Calculated properties

1. Zr2CSi [P63/mmc]: PBEsol volume per atom 15.8 Å3/atom
2. CaMg2NBi [P4/mmm]: PBEsol volume per atom 18.9 Å3/atom
3. Hg4MgZnSe4Te2 [#21]: HSE06 volume per atom 29.6 Å3/atom
4. ZrP2O6F2 [#164]: rVV10 volume per atom 13.9 Å3/atom
5. MgSF [#12]: r2SCAN volume per atom 16.9 Å3/atom
6. SrMgIn2 [#225]: r2SCAN volume per atom 27.6 Å3/atom
7. ordered CsCl0.5Br0.5 [#123]: r2SCAN volume per atom 46.1 Å3/atom
8. ordered Mg0.5Zn0.5Se [#51]: PET-MAD-S 1.6 (machine-learned potential) volume per atom 22.6 Å3/atom
9. Y3BiO7 [#63]: r2SCAN volume per atom 13.8 Å3/atom
10. ordered Mg0.4Hg0.2Zn0.4O [#160], at a pressure of 3 GPa: PBEsol volume per atom 12.4 Å3/atom
11. ordered Mg0.25Zn0.5Hg0.25Te [#6]: PBEsol volume per atom 30.8 Å3/atom
12. Y3ZrN4 [#65]: r2SCAN-L volume per atom 13.8 Å3/atom